Calculated properties

a-SiO2 with a surface OH coverage of 4.1 per nm², reaction O-H* + Mo(NtBu)2(NMe2)2 → O-Mo(NtBu)2(NMe2)* + HNMe2 (Mo(NtBu)2(NMe2)2 = bis(tert-butylimido)bis(dimethylamido)molybdenum) at a full inhibitor layer of butylphosphonic acid (bound by BuPO3H2 + OH* → PC4H10O3* + H2O; 3.4 per nm²), less one molecule per cell,, 1.45 nm² surface unit cell, gas-phase pressure of 10 Pa by transition-state theory on optB88-vdW//r²SCAN+rVV10 (remark: not checked against measurements; a lower path may exist; one patch of a glass that a learned potential made; the slab has a lower form; with estimated vibrations) => log10(net TOF / s⁻¹) at 150 °C, without competing reactions -8.6, log10(net TOF / s⁻¹) at 250 °C, without competing reactions -5.4, log10(net TOF / s⁻¹) at 350 °C, without competing reactions -4.6